DFT results

With PBEsol ΔSCF on r2SCAN+rVV10 geometries, we obtain for an I atom (bonded to Si of the surface) of reacted HfI4 (split into HfI3 (on O) and I (on Si)) on amorphous SiO$_{2}$ with a surface Si-CH$_{3}$ density of 4.1 nm⁻² (coverage 0.69 per nm²) (remark: its lab check passed, but had no case like this; one small patch, and a learned potential made the glass; other products may be lower) an I 3d5/2 BE (vs. E$_{vac}$ of the adsorbate-free surface, one-point calibration to experiment) of 624.95 eV.
With r2SCAN ΔSCF on r2SCAN+rVV10 geometries, we obtain for an I atom (bonded to Al of the surface) of reacted HfI4 (split into HfI3 (on Al and O) and I (on Al)) on bare α-Al2O3(0001) (coverage 0.73 per nm²) (remark: its lab check passed, but had no case like this; other products may be lower) an I 3d5/2 BE (vs. E$_{vac}$ of the adsorbate-free surface, one-point calibration to experiment) of 623.64 eV.